Task: estimate the WC result for Ti₂ZrCN₂ (P3m1, #156).
Answer: DOS within ~0.2 eV of E_F 0.381 states/eV per atom

Q: What does WC give for a two-dimensional crystal of Nb₂S₃Te?
A: The DOS within ~0.2 eV of E_F is 0.828 states/eV per atom.

Task: estimate the DFT (PBEsol) result for ZrTi2N3 (P-3m1) (on the lattice of ZrV2N3).
Answer: DOS within ~0.2 eV of E_F 0.331 states/eV per atom

Task: estimate the DFT-LDA result for TiHfCN (P4/mmm, #123).
Answer: DOS within ~0.2 eV of E_F 0.304 states/eV per atom and mean Fermi speed 6.452 10⁵ m/s

Task: estimate the DFT (PBEsol) result for GaAg intermetallic (Pm3̄m, #221).
Answer: DOS within ~0.2 eV of E_F 0.358 states/eV per atom, mean Fermi speed 11.57 10⁵ m/s, elastic constant C11 72.97 GPa, elastic constant C12 89.98 GPa and elastic constant C44 4.89 GPa

Task: estimate the DFT (PBEsol) result for Fe7Ru (P-6m2) (at 8 GPa) (remark: doubtful).
Answer: DOS within ~0.2 eV of E_F 1.070 states/eV per atom

Task: estimate the DFT (PBEsol) result for FeCO3 (R-3c) (at 5 GPa).
Answer: DOS within ~0.2 eV of E_F 0.878 states/eV per atom, spin polarisation in the vicinity of the Fermi level -100 % and highest spin magnetic moment among all atomic sites 3.576 Bohr magnetons
Experimentally, FeCO3 (calcite type, R-3c) at ambient pressure has an ordered moment of 5 μB (for Fe, neutron diffraction).

Task: estimate the BLYP result for Ag₂Cu₂Al intermetallic (R3m, #160) (uniaxial strain ∥ [0001]: +3.6%) (remark: doubtful: the k-mesh, or the interpolation on it, may be too coarse).
Answer: DOS within ~0.2 eV of E_F 0.297 states/eV per atom

Q: What does DFT (PBEsol) give for the strontium manganese iron oxide Sr₂MnFeO₆ (P4/mmm, #123) (biaxially strained by +1.5% in the (001) plane) (remark: doubtful)?
A: The DOS within ~0.2 eV of E_F is 0.246 states/eV per atom and the spin polarisation in the vicinity of the Fermi level is 30.66 %.

Q: What does r2SCAN meta-GGA give for Re₂N₃F₃ (C2, #5) (uniaxial strain ∥ [001]: +1.5%) (remark: doubtful)?
A: The DOS within ~0.2 eV of E_F is 0.106 states/eV per atom.

Q: What does r2SCAN meta-GGA give for the potassium tin oxide KSnO₃ (P4mm, #99) (sheared by +3.6% between the [100] and [001] axes)?
A: The DOS within ~0.2 eV of E_F is 0.991 states/eV per atom, the energy difference ΔE with respect to the unstrained lattice is 1.696 meV atom⁻¹ and the σ_shear is 0.913 GPa.

Q: What does DFT (PBEsol) give for MgAlCH (P4/mmm, #123) (+1.5% strain along [110], no Poisson relaxation)?
A: The DOS within ~0.2 eV of E_F is 0.112 states/eV per atom, the energy difference ΔE with respect to the unstrained lattice is 1.369 meV atom⁻¹ and the uniaxial stress (tension positive) is 3.043 GPa.